Computed values

- W substituted on the Co site at the CoSi$_2$ (fluorite) Σ3 (112)[1$\bar{1}$0] symmetric tilt boundary, 0.96 at/nm² of solute: DFT (PBEsol) (remark: not checked against measurements) most-stable-site segregation energy, bulk CoSi$_2$ same-site reference, negative when bound -1.08 eV
- CH$_3$* dissociation to CH$_2$* + H* at the (100) surface of iridium: optB88-vdW//rev-vdW-DF2 (remark: not checked against measurements) energy of reaction with all species adsorbed separately -0.39 eV
- sapphire (Al$_2$O$_3$), Ca on the Al site next to H in an interstitial position, charge -1, spin 1/2, about C1 symmetry, nucleus: O with 4 Al at 1.86 to 1.98 Å and 1 H at 2.06 Å, 2.06 Å from the atom with the most spin, the higher in isotropic coupling's size of 2 such: r2SCAN on HSE06 geometries (remark: this charge is never the stable one; in a test radical the isotropic part was over 25% off the all-electron value) a$_{iso}$(¹⁷O) -39.4 MHz, ¹⁷O anisotropic HFCC A$_{aniso}$ (A∥ = A$_{iso}$ + 2A_aniso) -8.99 MHz
- V_O + 2H defect close to the Al$_2$O$_3$/Al$_{0.25}$Ga$_{0.75}$N(0001) interface, 0.8 Å into amorphous Al$_2$O$_3$ from interface 1 (Ga face, (0001), of Al$_{0.25}$Ga$_{0.75}$N): HISS (remark: one site in one model; the passivant doesn't stay bonded at the defect; includes a wider rearrangement of the stack; its depth differs with its charge; the same calculation in HSE06 missed its lab check) Fermi level position above the Al$_{0.25}$Ga$_{0.75}$N VBM where the stable charge state changes between +4 and +2 2.18 eV
- MgZn7Se8 (F-43m), P on Zn's site, an ordered alloy, on the 24g site with 4 Se neighbours at a mean 2.46 Å: hybrid DFT (HSE06) (remark: a charge may not be stable; the host's gap may be too narrow) (3+/2+) thermodynamic transition level above the valence band edge 0.33 eV, (3+/2+) thermodynamic transition level below the conduction band edge 2.17 eV, (2+/1+) thermodynamic transition level above the valence band edge 0.44 eV, (2+/1+) thermodynamic transition level below the conduction band edge 2.05 eV
- the reaction BH2OC(CF3)(CHC(CF3)(O))* → BHOC(CF3)(CHC(CF3)(O))* + H* on Rh(211): harmonic transition-state theory on rev-vdW-DF2 (remark: this method missed its lab check on barriers; a lower, chelated state may have been missed) 200 °C forward rate constant, log10(k/s⁻¹) 11.6, 300 °C forward rate constant, log10(k/s⁻¹) 11.9, 400 °C forward rate constant, log10(k/s⁻¹) 12.2
- β-Si$_3$N$_4$(0001) (NH$_2$: 6.0 nm⁻², NH: 6.0 nm⁻²), band of the wag of CH2 bonded to two C (mixed with the bend of CH bonded to two C and Ru; the higher in wavenumber of 2 such; one mode per cell) at the reacting site after the step Ru(chd)(CO)3 → Ru(chd)(CO)2* + CO (chd = 1,3-cyclohexadiene), computational cell 1.5 nm² in area: r2SCAN+rVV10 (remark: such values missed their lab check in r2SCAN+rVV10; the product may have lower forms) harmonic frequency 1323 cm⁻¹, ν̃_harm with H replaced by ²H 1040 cm⁻¹
- zinc-blende InP (F-43m), Be on In's site next to Mg on In's site, charge 0, Cs symmetry, local vibrational mode: the 3rd highest of 11 found about its light atoms: DFT (r2SCAN) (remark: the defect has a further local mode, which wasn't calculated; further local modes may be missing) harmonic wavenumber shift Δν̃ of the ²⁶Mg-labelled defect relative to the ²⁴Mg defect -7.7 cm⁻¹